Computed values

[DFT (PBEsol)] hexagonal lanthanum platinum palladium phosphide (La2PtPdP2) in No. 187, neutral interstitial H (H_i), 24-atom simulation cell, with respect to the elemental phases: formation energy = -0.02 eV
[PET-OMAD-S (machine-learned potential)] orthorhombic tungsten boride (W3B) in No. 63, neutral interstitial H (H_i), 24-atom cell, B-rich growth conditions: formation energy = 0.09 eV
[r2SCAN+D3(BJ)-ATM] rhombohedral V3PO7(11-20) in No. 160, film thickness 4.0 Å (remark: doubtful: it includes the strain energy of another functional's geometry): surface formation energy = 1.76 J m-2
[r2SCAN meta-GGA] orthorhombic HfSbTe(100) in No. 71, film thickness 7.7 Å: avg. NN distance rNN = 2.844 Å, height difference between the highest and lowest nuclei in the film = 6.357 Å, separation of the closest pair of atoms = 2.726 Å
[r2SCAN meta-GGA] monoclinic barium indium oxide (Ba7In3O2) in No. 10: electronic density of states near the Fermi level (within about 0.4 eV) = 0.573 states/eV per atom
[DFT (PBEsol)] beta1-Cu3Al in No. 225, Pb substitutional on Al (PbAl), on 1 of 8 sublattice sites: substitution energy = 2.16 eV
[DFT (PBEsol)] tetragonal CeAu4Zn2 intermetallic in No. 139, (100)-oriented surface, film thickness 6.9 Å: surface formation energy = 1.38 J m-2
[r2SCAN+rVV10] orthorhombic radium palladium oxide (RaPdO2) in No. 63, Sr substitutional on Ra (SrRa), dopant: Sr, 12.5%: computed largest energy gap near the Fermi level = 0.915 eV, computed electronic gap between occupied and empty levels = 0.915 eV